DFT results

V2HfTaN4 (Pmm2, orthorhombic) | MACE-MPA-0 (machine-learned potential) | E_form -1.06 eV/atom
Cd2InN (P63/mmc) | rMS-RPBEl | E_form 0.55 eV/atom
Mn2MgSe2Te (Imm2, orthorhombic) | vdW-DF-C09 (remark: not the ground state; doubtful: it includes the strain energy of another functional's geometry) | E_form -0.36 eV/atom
Cu4Pt2Ba (I4/mmm, tetragonal) | r²SCAN | E_form -0.19 eV/atom
Ta2Mo2CN3 (Pmm2) | HSE (remark: doubtful: it includes the strain energy of another functional's geometry) | E_form -0.60 eV/atom
PdRhLa2 (P4/mmm, tetragonal) | GGA-PBEsol | E_form -0.66 eV/atom
Ga5AlAs4Bi2 (P3m1) | PET-OMAD-S (machine-learned potential) | E_form -0.15 eV/atom
NiPtMoTa (Pmmm, orthorhombic) | TM | E_form -0.31 eV/atom
Ge6SSe3Te2 (Pmm2, orthorhombic) | HSE (remark: doubtful: it includes the strain energy of another functional's geometry) | E_form -0.10 eV/atom
InTl3Fr2Cl6 (Amm2, orthorhombic) | r²SCAN | E_form -1.44 eV/atom
BiScLuTe (P1, triclinic) | GGA-PBEsol | E_form -0.96 eV/atom
Mg3HgSTe3 (Amm2, orthorhombic) | r²SCAN | E_form -0.89 eV/atom